Simulation summary

Task: estimate the WC result for tetragonal TaCa₂O₄ (space group #139) (lattice fixed to that of Sr₂TaO₄).
Answer: density of states within about 0.2 eV of the Fermi level 0.427 states/eV per atom